First-principles data

## fluorinated (1̄11)-oriented surface of monoclinic-phase HfO₂ with fluorine at 18.3 atoms per square nanometre, one impact of a neutral 35 eV Ar atom, incident along the normal, aimed at a point 0.1 Å from the highest Hf atom, on a line that passes 0.54 Å from F 1.8 Å above the top and 0.10 Å from Hf at the top, slab at 0 K, at the moment of the greatest force on the projectile
RPBE on r2SCAN geometries results
remark: not checked against measurements; one trajectory, not a mean
potential energy with respect to the substrate at rest and the projectile at infinite separation: 12.59 eV

## clean (111) surface of platinum, one impact of a neutral 14.3 eV Xe atom, incident angle 45° (0° = normal), undeflected path 1.59 Å from one Pt and 1.69 Å from a second, both in the topmost layer, sample at 0 K, frame with the highest force on the projectile
PBEsol on r2SCAN geometries results
remark: not checked against measurements; one trajectory, not a mean
potential energy with respect to the substrate at rest and the projectile at infinite separation: 3.82 eV

## Si(100)-(2×1) with Br-saturated dimers (1 Br on each dimer Si), one impact of a neutral 15 eV Ar atom, incident along the normal, aimed at a point 0.1 Å from the middle of the widest gap between the top atoms, on a line that passes 1.90 Å from Si 1.2 Å below the top and 0.15 Å from Si 2.5 Å below the top, slab at 0 K, at the moment of the greatest force on the projectile
r2SCAN results
remark: not checked against measurements; one trajectory, not a mean
potential energy with respect to the substrate at rest and the projectile at infinite separation: 9.13 eV

## clean (110) surface of tungsten, one impact of a neutral 50 eV Ar atom, incident along the normal, on a line that passes 0.87 Å from W at the top and 0.84 Å from W 2.1 Å below the top, slab at 0 K, at the moment of the greatest force on the projectile
RPBE on r2SCAN geometries results
remark: not checked against measurements; one trajectory, not a mean
potential energy with respect to the substrate at rest and the projectile at infinite separation: 30.17 eV

## graphite(0001), one impact of a neutral 14 eV Ar atom, incident at 60° from the normal, on a line that passes 1.42 Å from C at the top and 1.17 Å from C at the top, slab at 0 K, at the moment of the greatest force on the projectile
r2SCAN results
remark: not checked against measurements; one trajectory, not a mean
potential energy with respect to the substrate at rest and the projectile at infinite separation: 3.01 eV